DFT results

crystal & space group & case & functional & magnetic moment [μB per atom] \\
\hline
Ni2FeMn & Pmmm, No. 47 & -1% biaxial strain parallel to (100) & DFT-PBE & 1.86 \\